r2SCAN meta-GGA gives H-decorated O vacancy near the interface of amorphous SiO₂ on amorphous InGaZnO₄ (z = 2.2 Å into amorphous InGaZnO₄, with z = 0 at interface 1) (remark: one site in one model; one charge is only metastable; the passivant doesn't stay bonded at the defect; includes a wider rearrangement of the stack; its depth differs with its charge; the same calculation in HSE06 missed its lab check) a (+3/+2) charge transition level above the VBM of amorphous InGaZnO₄ of 2.77 eV.